First-principles data

Ge3O2Sc4Y2 (I4/mmm, #139) / r²SCAN / mean Bader basin volume (Y): 16.8 Å³ / mean Bader basin volume (Sc): 11.1 Å³ / mean Bader basin volume (Ge): 34.4 Å³ / mean Bader basin volume (O): 13.1 Å³
I6Tl3Y (C2, #5) / r²SCAN+rVV10 / mean Bader basin volume (Tl): 33.3 Å³ / mean Bader basin volume (Y): 16.1 Å³ / mean Bader basin volume (I): 52.0 Å³
BNNiSc (P4/nmm, #129) / r²SCAN / mean Bader basin volume (Sc): 9.2 Å³ / mean Bader basin volume (Ni): 11.1 Å³ / mean Bader basin volume (B): 6.3 Å³ / mean Bader basin volume (N): 13.5 Å³
AsNa3 (P6_3cm, #185) / r²SCAN / mean Bader basin volume (Na): 11.6 Å³ / mean Bader basin volume (As): 63.8 Å³